{"formula": "tantalum migration along a Σ5 [001](310) symmetric tilt grain boundary of bcc-Mo", "xc": "RPBE", "remark": "the same calculation in r2SCAN missed its lab check", "solute segregation energy from the preferred site in bulk molybdenum (negative for binding) [eV]": 0.03}